DFT results

According to transition-state theory on optB88-vdW//r2SCAN+rVV10, the reaction [C6H6N]* + TiBr4 → Br* + [C6H6N]TiBr3 at a full inhibitor layer of aniline (bound by aniline → C6H6N* + ½ H2; 5.4 per nm²), less one molecule per cell, on clean copper (111) surface (lateral cell area 1.48 nm², under 10 Pa of gas) (remark: not checked against measurements; a lower path may exist; from a constrained structure, not a true saddle; the top may be a constrained point on the way into the layer; with estimated vibrations) has a log10 of the rate constant of the reaction from the adsorbed state in s⁻¹ (400 °C) of 0.6 and a log10 of the reaction probability per collision (400 °C) of -12.8.

At the transition-state theory on rev-vdW-DF2//r2SCAN+rVV10 level, the reaction [C4H9S]* + MoCl5 → Cl* + [C4H9S]MoCl4 at a full inhibitor layer of butanethiol (bound by BuSH + NH2* → C4H9S* + NH3; 3.4 per nm²) on Si(100)-2×1 fully covered by H–Si–Si–NH2 dimers with the same orientation along the row (lateral cell area 1.18 nm², under 10 Pa of gas) (remark: not checked against measurements; with estimated vibrations) shows a log10 of the rate constant of the reaction from the adsorbed state in s⁻¹ (400 °C) of 3.0.

At the transition-state theory on rev-vdW-DF2//r2SCAN+rVV10 level, the reaction Ru(tmm)(CO)3 → Ru(tmm)(CO)2* + CO (Ru(tmm)(CO)3 = tricarbonyl(trimethylenemethane)ruthenium) at a full inhibitor layer of (dimethylamino)trimethylsilane (bound by SiMe3(NMe2) → SiC3H9* + C2H6N*; 0.7 per nm²) on dried amorphous SiO2 surface exposing strained Si sites (free OH density 1.4 nm⁻²) (lateral cell area 1.45 nm², under 10 Pa of gas) (remark: not checked against measurements; one patch of a glass that a learned potential made; the slab has a lower form; with estimated vibrations) shows a log10 of the rate constant of the reaction from the adsorbed state in s⁻¹ (250 °C) of -2.0.

At the transition-state theory on optB88-vdW//r2SCAN+rVV10 level, the reaction O-H* + HfCpCl3 → O-HfCl3* + CpH (HfCpCl3 = trichloro(cyclopentadienyl)hafnium) at a full inhibitor layer of butanethiol (bound by BuSH + OH* → C4H9S* + H2O; 3.3 per nm²), less one molecule per cell, on amorphous HfO2 with 6.7 OH per nm² (1.19 nm² cell, gas at 10 Pa) (remark: not checked against measurements; one patch of a glass that a learned potential made; with estimated vibrations) shows a log10 of the rate constant of the reaction from the adsorbed state in s⁻¹ (250 °C) of -0.6.

According to transition-state theory on optB88-vdW//r2SCAN+rVV10, the reaction [C4H9S]* + ZrCl4 → Cl* + [C4H9S]ZrCl3 at a full inhibitor layer of butanethiol (bound by BuSH → C4H9S* + ½ H2; 6.1 per nm²) on clean tungsten (110) surface (lateral cell area 1.48 nm², under 10 Pa of gas) (remark: not checked against measurements; from a constrained structure, not a true saddle; the top may be a constrained point on the way into the layer; with estimated vibrations) has a log10 of the rate constant of the reaction from the adsorbed state in s⁻¹ (250 °C) of -27.3.

At the transition-state theory on optB88-vdW//r2SCAN+rVV10 level, the reaction Hf(MeCp)2Me2 → C14H19Hf* + H* (by C-H scission; Hf(MeCp)2Me2 = dimethylbis(methylcyclopentadienyl)hafnium) at a full inhibitor layer of butanethiol (bound by BuSH → C4H9S* + ½ H2; 5.7 per nm²) on bare Ru(0001) (1.57 nm² cell, gas at 10 Pa) (remark: not checked against measurements; from a constrained structure, not a true saddle; with estimated vibrations) shows a log10 of the rate constant of the reaction from the adsorbed state in s⁻¹ (250 °C) of -43.6.

At the transition-state theory on rev-vdW-DF2//r2SCAN+rVV10 level, the reaction Ru(acac)2(CO)2 → C12H13O6Ru* + H* (by C-H scission, with the H going to the surface's N; Ru(acac)2(CO)2 = bis(acetylacetonato)dicarbonylruthenium) at a full inhibitor layer of bis(dimethylamino)dimethylsilane (bound by SiMe2(NMe2)2 → SiC4H12N* + C2H6N*; 1.1 per nm²) on bare TiN(100) surface (lateral cell area 1.78 nm², under 10 Pa of gas) (remark: not checked against measurements; with estimated vibrations) shows a log10 of the rate constant of the reaction from the adsorbed state in s⁻¹ (250 °C) of -2.0.